Q: What does r²SCAN give for a Ga atom (bonded to 4 O; 2.29 Å from the defect) at interstitial H (charge +1; as a hydroxyl; nearest metals Ga at 2.3 Å, Zn at 2.4 Å, Zn at 2.6 Å, In at 2.8 Å and In at 2.8 Å) in amorphous InGaZnO4 (remark: such values missed their lab check; a learned potential made the glass; includes a lasting rearrangement of the glass)?
A: The C_Q(⁷¹Ga) is 14.7 MHz and the η (EFG) is 0.54.